{"formula": "bare a-InGaZnO4", "case": "Cl atom (bonded to Ti) of intact adsorbed TiCl4, adsorbed at a surface density of 0.86 × 10¹⁴ per cm²", "xc": "r²SCAN+rVV10", "remark": "one small patch, and a learned potential made the glass", "Cl–Ti bond length [angstrom]": 2.20, "height above the topmost non-hydrogen atom of the adsorbate-free surface [angstrom]": 2.5}
{"formula": "clean TiN(100) slab", "case": "Cl atom (bonded to Ti of the surface; one of 2 alike) of the adsorbed product of the step HfCl3* → HfCl2* + Cl* (earlier: HfCl4 dissociates at its bond to Cl), adsorbed at a surface density of 0.86 × 10¹⁴ per cm²", "xc": "r²SCAN+rVV10", "remark": "the product may have lower forms", "r(Cl_ads–Ti_surf) [angstrom]": 2.31, "height above the topmost non-hydrogen atom of the adsorbate-free surface [angstrom]": 2.4}
{"formula": "adsorbate-free Mo(110)", "case": "Cl atom (in Cl2Ti; bonded to Ti, and to Mo of the surface; one of 2 alike) of reacted TiCl4 (split into Cl2Ti (on Mo) and 2 × Cl (on Mo)), adsorbed at a surface density of 0.89 × 10¹⁴ per cm²", "xc": "r²SCAN+rVV10", "remark": "other products may be lower", "Cl–Ti bond length [angstrom]": 2.34, "r(Cl_ads–Mo_surf) [angstrom]": 2.58, "height above the topmost non-hydrogen atom of the adsorbate-free surface [angstrom]": 2.7}